Formula & Space group & System & Theory & Mean density of states in a window of roughly ±0.2 eV centred on E_F [states/eV per atom] \\
\hline
MoIrO5 & Amm2 & +2.4% (001) biaxial strain & PBE & 0.310 \\